When hafnium replacing one molybdenum atom 4.6 Å beneath the silicon-terminated (10-11) face of hexagonal MoSi2 is calculated with BEEF-vdW on rescaled rev-vdW-DF2 geometries (remark: the same calculation in rev-vdW-DF2 missed its lab check on pure metals), the substitution energy (Hf taken from solid Hf, Mo returned to solid Mo) is 0.31 eV. We ran BEEF-vdW on rescaled rev-vdW-DF2 geometries on substitutional N at a lattice site 2.3 Å below the stepped Mo(321) surface (optimized geometry has N off its nominal site) (remark: the same calculation in rev-vdW-DF2 missed its lab check on pure metals; a host atom moved far off its site) and found that its substitution energy (N taken from gaseous NH3 minus 3/2 H2, Mo returned to solid Mo) is 1.39 eV and its segregation energy (from the like site 4.0 Å deep, negative if this site is favored) is -1.20 eV. We ran rev-vdW-DF2 on the Si-terminated C54-TiSi2(111) surface with one Si atom at 0.6 Å depth replaced by Ti (indexed with a < b < c) (remark: this method missed its lab check on pure metals; the clean surface is partly reconstructed) and found that its substitution energy (Ti taken from solid Ti, Si returned to solid Si) is 1.26 eV and its segregation energy (from the like site 4.4 Å deep, negative if this site is favored) is 0.48 eV. When Ru in place of one Ni atom in the top plane of the Ni-terminated δ-Ni2Si(100) surface (axes b < a < c) is calculated with r2SCAN+rVV10 on rescaled rev-vdW-DF2 geometries (remark: the same calculation in rev-vdW-DF2 missed its lab check on pure metals; the clean slab may be magnetic), the substitution energy (Ru taken from solid Ru, Ni returned to ferromagnetic solid Ni) is 0.73 eV.